{"compound": "NaSnN", "space_group": "P63mc, No. 186", "system": "T = 300 K", "method": "r²SCAN+rVV10", "median free path (heat carriers) [nm]": 44, "median speed (heat carriers) [km/s]": 2.7, "median lifetime (heat carriers) [ps]": 14}
{"compound": "Bi2NiGeO6", "space_group": "R3, No. 146", "system": "T = 300 K", "method": "r²SCAN+U", "median free path (heat carriers) [nm]": 55, "median speed (heat carriers) [km/s]": 2.4, "median lifetime (heat carriers) [ps]": 20}